First-principles data

N dangling bond + H, backed by two Si, near the interface of Si$_3$N$_4$ on polar GaN faces, 3.3 Å into the amorphous Si3N4 from interface 1, the Ga face, (0001), of GaN against Si3N4 by hybrid DFT (HSE06) (remark: one site in one model; a lower structure may be missing; a form with H as a separate proton is probably lower; not checked against measurements) -> binding energy (positive if bound) relative to a free H atom (charge 0 before and after) 4.78 eV, binding energy (positive if bound) relative to a free H atom (Fermi level at the VBM of GaN) 4.63 eV